Simulation summary

compound  symmetry  case  functional  result
NaLiMgSe2  P3m1  on the lattice of NaLiMgS2  r2SCAN  average nearest-neighbor distance ⟨d_NN⟩ 2.531 angstrom; Se-site bond distance averaged over the first neighbor shell 2.630 angstrom
Sc3AsS2Se4  Cm  +2.25% uniaxial strain along [010], other dimensions held  r2SCAN+D3(BJ)  average nearest-neighbor distance ⟨d_NN⟩ 2.544 angstrom; d_min(As–first shell) 2.413 angstrom; d_max from As to its first coordination shell 2.539 angstrom
Zn5Tl2S8  I-4m2  on the lattice of Zn5In2S8  r2SCAN  average nearest-neighbor distance ⟨d_NN⟩ 2.338 angstrom; mean Tl-site bond distance (CN = 4) 2.530 angstrom
CsKRb2Mg4P4  I4mm  +2% biaxial strain in the (100) plane, other dimensions held  r2SCAN  average nearest-neighbor distance ⟨d_NN⟩ 2.935 angstrom; d_min(Rb–first shell) 3.502 angstrom; d_max from Rb to its first coordination shell 4.537 angstrom